Computed values

Formula & Case & Theory & Remark & NQCC C_Q for ¹⁷O [MHz] & EFG asymmetry parameter η \\
\hline
amorphous InGaZnO$_{4}$ generated with a cooling rate of 270 K/ps & O atom (bonded to 1 In and 2 Ga; to 1 In, 2 Ga and 1 Zn without the defect; 3.42 Å from the defect) at an O vacancy holding one H (charge +1; as H on metal; the missing O was bonded to 1 In, 1 Ga and 2 Zn; nearest metals Ga at 1.9 Å, In at 2.2 Å, Zn at 2.3 Å, Zn at 2.5 Å and Zn at 3.6 Å) & r2SCAN & such values missed their lab check; a learned potential made the glass; includes a lasting rearrangement of the glass & 4.83 & 0.17 \\